Calculated properties

compound; space group; case; functional; remark; result
Si vacancy with added 2 H near the interface of SiO2 on the polar faces of 4H-SiC; -; 0.7 Å from the SiO2/4H-SiC(0001) Si-face interface (interface 1), on the 4H-SiC side; HSE06; "one site in one model; the passivant doesn't stay bonded at the defect; the defect moves or rebonds away from this site; its depth differs with its charge"; "M_tot (spin) for charge state +3 1 μB; maximum Hirshfeld spin moment on a single atom (C), charge state +3 0.51 μB"
amorphous gallium zinc oxide with an atomic Ga:Zn ratio of 1:1; -; "O atom (neighbours Zn at 1.88 Å (which has 4 O), Zn at 1.96 Å (4 O), Zn at 1.97 Å (4 O), Zn at 2.04 Å (3 O); 3.03 Å from the defect) at interstitial H (charge -1; as H on metal; nearest metals Zn at 1.6 Å, Ga at 2.1 Å, Ga at 2.4 Å, Zn at 3.0 Å and Zn at 3.1 Å)"; r²SCAN; "such values missed their lab check; a learned potential made the glass; usually not the lowest form at this charge"; "NQCC C_Q for ¹⁷O -1.77 MHz; η_Q 0.56"
Ge dangling bond bonded to two O atoms and one Ge atom near the interface between GeO2 and Ge(001) in model 2; -; 1.1 Å into the amorphous GeO2 from interface 1, total charge 0, reaction: Ge• + HCl → Ge-Cl + H; r2SCAN+rVV10; "one path at one site in one model; may include a change elsewhere in the stack; not checked against measurements"; ΔE of reaction, isolated reactants to isolated products 0.93 eV
layered hexagonal phase of AlN containing beryllium at 16.7% and germanium at 16.7% of the cation sites, constrained to stay flat; -; fully relaxed Al32Be8Ge8N48 supercell, one special quasi-random structure; LDA; not checked against measurements; energy difference from the wurtzite phase, E − E_wurtzite 295.5 meV per formula unit
gaseous GeH3I; -; name: iodogermane; binary-encounter-Bethe (BEB) theory on G0W0 levels//ωB97X-D3(BJ); not checked against measurements; "total electron ionization cross section at 70 eV 10.3 Å²; total electron ionization cross section at 100 eV 9.34 Å²; total electron ionization cross section at 200 eV 6.72 Å²; total electron ionization cross section at 500 eV 3.65 Å²; total electron ionization cross section at 1000 eV 2.15 Å²"
gas-phase abstraction from CoCl2 by SiCl3 to form CoCl and SiCl4; -; -; transition-state theory with Eckart tunneling on r2SCAN-D4//ωB97X-D3(BJ); "not checked against measurements; in ωB97M-V at 300 °C it's limited by collisions, so only an upper bound; overstated, as the saddle lies below the reactants"; "log₁₀ of the second-order rate constant (cm³ molecule⁻¹ s⁻¹) in the infinite-pressure limit at 100 °C -9.6; log₁₀ of the second-order rate constant (cm³ molecule⁻¹ s⁻¹) in the infinite-pressure limit at 200 °C -9.5; log₁₀ of the second-order rate constant (cm³ molecule⁻¹ s⁻¹) in the infinite-pressure limit at 300 °C -9.5; log₁₀ of the second-order rate constant (cm³ molecule⁻¹ s⁻¹) in the infinite-pressure limit at 400 °C -9.5"
baddeleyite-type HfO2; -; Lu dopant on a Hf site next to Cu at an interstitial site (Lu_Hf–Cu_i), charge +1, spin 1/2, about C1 symmetry, nucleus: Hf with 7 O at 2.05 to 2.20 Å and 1 Cu at 2.55 Å, 2.55 Å from the atom with the most spin; r2SCAN on HSE06 geometries; -; spin-up minus spin-down electron count in the atom's Voronoi cell -0.005 electrons
gaseous RuCp(CO); -; name: carbonyl(cyclopentadienyl)ruthenium; binary-encounter-Bethe (BEB) theory on G0W0 levels//ωB97X-D3(BJ); not checked against measurements; "peak total electron-impact ionisation cross-section 22.6 Å²; position of the maximum in the electron ionisation cross-section 74 eV"
gaseous In2(hmds)4Cl2; -; from the P-1 polymorph, 2 formula units per primitive cell; rev-vdW-DF2; -; "electric dipole moment 0.47 D; In-Cl bond length (avg.) 2.579 Å; In-N bond length (avg.) 2.068 Å"
Zn and Zr co-doped wurtzite AlN (8.33% and 8.33% of cation sites, respectively); -; (0001) film, +3% biaxial strain, Al40Zn4Zr4N48 SQS cell, homogeneous polarization switching via the h-BN-like structure; HSE06 on r2SCAN+rVV10 geometries; -; theoretical bandgap (at the transition state) 3.00 eV
CuAu-I ordered In0.5Ga0.5As; P-4m2; Te dopant on an As site (Te_As), q = +1, mostly random alloy modeled by alternating In/Ga (001) layers; r²SCAN; "such values missed their lab check; one k-point can split like atoms by about 0.3 eV"; "initial-state contribution to the As 3d XPS binding-energy shift from the pristine crystal, averaged over 4 atoms 4.0 Å from the defect centre 0.26 eV; initial-state contribution to the As 3d XPS binding-energy shift from the pristine crystal, averaged over 4 atoms 4.2 Å from the defect centre 0.25 eV; initial-state contribution to the As 3d XPS binding-energy shift from the pristine crystal, averaged over 3 atoms 4.4 Å from the defect centre 0.24 eV"
reaction CH* → C* + H* on Al-terminated Al3Ti(110) precovered with 10.7 C per nm²; -; slab cell with a surface area of 1.4 nm²; rev-vdW-DF2; "this method missed its lab check on clean surfaces' barriers; the layer has a lower arrangement that the search missed; the surface itself rearranges; counts from the reactant's rearranged layer; may include a further rebuilding of the surface"; E_TS(covered) − E_TS(clean), both relative to the gas phase -0.15 eV
amorphous indium zinc oxide with an atomic In:Zn ratio of 5:1; -; "In atom (bonded to 6 O; to 5 O without the defect; 3.25 Å from the defect) at interstitial H (charge -1; as a hydroxyl; nearest metals Zn at 2.4 Å, In at 2.6 Å, In at 2.9 Å, In at 3.0 Å and In at 3.0 Å)"; r²SCAN; "not checked against measurements; a learned potential made the glass; the structure isn't a minimum in HSE06; it may ionize in a larger cell; metals trap two of the electrons, and in HSE06 such forms are almost never as stable as charge +1; includes a lasting rearrangement of the glass; without the cell's charged background, about 0.2 eV higher per unit of positive charge; with the core hole its sign may differ"; "initial-state In 1s binding energy relative to the average for indium in the defect-free film -0.12 eV; initial-state ΔBE(In 1s) vs. the same atom without the defect -0.09 eV"
ordered AlSb0.125As0.875; F-43m; Au dopant on an Al site (Au_Al), ordered alloy, 16e, local environment 3As+1Sb, average bond 2.49 Å; HSE06; -; full width at half maximum of the emission band at room temperature for electron capture at charge 0 0.21 eV
O-vacancy defect near the Hf0.5Zr0.5O2(100) (orthorhombic)/Al2O3 (amorphous) interface; -; distance to interface 2 = 1.9 Å, in a-Al2O3, Al coordination number 3; r²SCAN; "one site in one model; not converged with the cell's size; a lower structure may be missing; the same calculation in HSE06 missed its lab check"; trap level E_t(+2/0) referenced to E_V of orthorhombic Hf0.5Zr0.5O2 3.05 eV
the reaction SiCl* → Cl* + Si* on Ni-terminated δ-Ni2Si(100) (axes b < a < c) precovered with 15.3 Si per nm²; -; 1.05 nm² cell; r2SCAN+rVV10//rev-vdW-DF2; "the same calculation in rev-vdW-DF2 missed its lab check on clean surfaces' barriers; the surface itself rearranges; the barrier may be too high, as the path starts above the reactants' lowest state"; activation energy (E_a) relative to the adsorbed reactant state 1.05 eV
BCl3 adsorbed on low-cristobalite SiO2(101) with a surface OCH3 density of 4.9 nm⁻²; -; not dissociated, surface concentration 0.61E14 cm-2; r2SCAN+rVV10; "distant slab atoms move, so it may depend on the cell's size; at best metastable, as a reacted form is lower in r2SCAN+rVV10"; "shortest adsorbate–surface B–O distance 1.57 Å; largest-magnitude change in B-Cl bond length on adsorption (signed) 0.097 Å"
a (110) superlattice of perovskite SrTiO3 and SrZrO3; -; 1 and 3 cation planes in turn, stress-free, space group P21; HSE06 on r2SCAN+rVV10 geometries; not checked against measurements; theoretical bandgap 4.77 eV
shorted FeCAP made of (001)-oriented Pca21 HfO2 and (111)-oriented, titanium-terminated TiN electrodes; -; 8 cation planes thick, rock-salt TiN strained to fit the film, abrupt single-domain model, polarization counted from cubic fluorite, with 1/2 O removed and 1/2 F added for each outermost cation at its top interface, at the bottom electrode; r2SCAN+rVV10; "this method missed its lab check; includes any change in the interface's bonding"; "n-type SBH difference between polarization states (away from minus toward the electrode) -0.19 eV; λ_eff of the electrode/film interface -0.016 Å"
reactant complex of the gas-phase abstraction Ru(cymene)(chd) + CH3 → Ru(cyclo[C(CH(CH3)2)CHCHC(CH2)CHCH])(chd) + CH4; -; "doublet; chd: 1,3-cyclohexadiene, cymene: p-cymene"; PBE0-D3(BJ)//ωB97X-D3(BJ); not checked against measurements; enthalpy relative to the separated reactants at 298 K -5.0 kJ/mol
reaction Cu(Cp)* → Cu(cyclo[CCHCHCHCH])* + H* on Cu(111); -; -; r2SCAN+rVV10//rev-vdW-DF2; the same calculation in rev-vdW-DF2 missed its lab check; activation energy (E_a) relative to the adsorbed reactant state 1.51 eV
Nb7B4C4; Immm; r2SCAN-optimized geometry with lattice parameters a < b < c; LAK + Boltzmann transport with a constant mean free path; "the same calculation in r2SCAN missed its lab check; so anisotropic that a polycrystal's value can lie far from the mean"; "ordinary low-field Hall coefficient R_H for B ∥ a at 295 K (negative for electrons) -6.91 ×10⁻¹⁰ m³/C; ordinary Hall effect (OHE) coefficient in a weak b-axis magnetic field at 295 K (negative for electrons) -6.76 ×10⁻¹⁰ m³/C; low-field ordinary Hall coefficient R_H at 295 K for B ∥ c -2.61 ×10⁻¹⁰ m³/C; ordinary R_H at 295 K (low-field limit, directional average, negative if electron-like) -5.43 ×10⁻¹⁰ m³/C"
β-Si3N4(0001) with 6.0 NH2 and 6.0 NH per nm²; -; "C atom (in C4H13N2Si; bonded to 3 H and N; one of 4 alike) of the adsorbed product of the step N-H* + SiH(NMe2)3 → N-SiH(NMe2)2* + HNMe2, coverage 0.67 per nm²"; r2SCAN ΔSCF on r2SCAN+rVV10 geometries; "not checked against measurements; the product may have lower forms"; initial-state C 1s binding-energy shift vs. C bound to 3 H and N in gas-phase tris(dimethylamino)silane (TDMAS) -0.18 eV
zinc-blende Ge0.5Si0.5; F-43m; H at an interstitial site (H_i), ordered host, defect in charge state +1; PBEsol (partly with r2SCAN force constants) + T-matrix; "not checked against measurements; the real, disordered material conducts heat much less well; rough, as an atom is too loosely held to be harmonic"; lowest frequency of resonant phonon scattering, identified from phase shifts, sharp or broad 1.9 THz
Si-Si bond oxidation by H2O2 in water (silicon cluster model Si(OH)3-SiH2OH); -; microsolvated by 3 additional H2O, c(etchant) = 1 mol/L, oxidation in multiple steps; r2SCAN-D4/SMD//B3LYP-D4; this method missed its lab check; "ΔG‡(25 °C, largest rise from reactants or any earlier minimum) 57.9 kJ/mol; log10(k_Eyring/s⁻¹) per bond at 25 °C with 1 mol/L etchant 2.6"
Ti_Mo substitutional defect at the (103) symmetric [010]-tilt grain boundary in C11b MoSi2; -; area per solute atom of 0.99 nm²; RPBE; not checked against measurements; E_seg at the most stable segregation site, relative to a substitutional site in bulk MoSi2 (negative if bound) -0.44 eV
hafnon (HfSiO4); -; N dopant on an O site next to a Si-on-Hf antisite defect (N_O–Si_Hf), lowest-energy configuration for each charge state; r²SCAN; "the supercell may bias an open shell's anisotropy; not checked against measurements"; "formation energy sensitivity to equibiaxial tensile strain in the (001) plane for the defect with charge 0, ∂E_form/∂ε 408 meV/%; lowest slope of formation energy vs. tensile strain among defect orientations, uniaxial stress along [100], charge 0 167 meV/%; strain sensitivity of the defect formation energy under [100] uniaxial tensile stress, signed maximum over orientations (q = 0) 220 meV/%"
β-Ga2O3; -; In dopant on a Ga site next to a S dopant on an O site (In_Ga–S_O), charge +1, spin 1/2, on the O site with 3 Ga at a mean 1.91 Å and the Ga site with 6 O at a mean 2.00 Å, about C1 symmetry, nucleus: O with 3 Ga at 1.88 to 2.06 Å and 1 In at 2.18 Å, 3.05 Å from the atom with the most spin; r2SCAN on HSE06 geometries; "this charge is never the stable one; in a test radical the isotropic part was over 25% off the all-electron value"; "isotropic hyperfine interaction with the oxygen-17 nucleus -11.7 MHz; axial component of the ¹⁷O hyperfine tensor, (A∥ − A_iso)/2 -4.83 MHz"
Ru(0001), with a quarter layer of O in hcp hollows (2×2); -; "C atom (bonded to O and 2 C; one of 2 alike) of intact adsorbed 2,2,6,6-tetramethyl-3,5-heptanedione (enol), coverage 0.57 per nm²"; r2SCAN on r2SCAN+rVV10 geometries; -; "ground-state Bader charge of C 0.80 e; atoms-in-molecules (AIM) charge on C with the core vacancy present and its charge counted -0.37 e; extra electrons in the adsorbate's Bader volumes with the core hole relative to the ground state (overestimate of charge transfer) 0.97"
reaction 1/2 [RhCl(CO)2]2(g) + HCHO(g) → Rh(s) + 3 CO(g) + 1/2 H2(g) + HCl(g); -; -; rev-vdW-DF2; this method missed its lab check, putting depositions too far uphill; "reaction free energy ΔG(T = 200 °C, p_i = 1 bar for each gas) -0.15 eV; reaction free energy ΔG(T = 300 °C, p_i = 1 bar for each gas) -0.56 eV"
(10-14) MnCl2; -; reaction Mn* + 2 Cl* + PEt3(g) → Mn vacancy + MnCl2(PEt3)(g) at a top Mn atom (originally bonded to 5 Cl), 1.58 nm² slab cell; rev-vdW-DF2//r2SCAN+rVV10; not checked against measurements; overall reaction energy per removed atom 1.14 eV
the aqueous cleavage of the Y-O bond of Y(OH)2(H2O)-OSi(OH)3 (a cluster model of a silicate of Y) by water; -; 3 further explicit waters, in pure water, hydrolysis; ωB97M-V/SMD//B3LYP-D4; "this method missed its lab check; the change with temperature is unreliable; the metal has fewer neighbors than in many solids, so may react far more easily than its film; the metal may hold too few waters; ωB97M-V's barriers on metals are below measured ones; forms with a further bridge, which can be much lower, were left out"; "ΔG‡(80 °C, largest rise from reactants or any earlier minimum) 31.4 kJ/mol; per-bond log10 TST rate (rate in s⁻¹) in water alone at T = 80 °C 8.2; ΔG‡(160 °C, largest rise from reactants or any earlier minimum) 32.3 kJ/mol; per-bond log10 TST rate (rate in s⁻¹) in water alone at T = 160 °C 9.1"